MgS2Zn (Pna2_1, no. 33); PBE; ΔEf -1.12 eV/atom
CuGeSc (R3m, no. 160); r2SCAN; ΔEf -0.67 eV/atom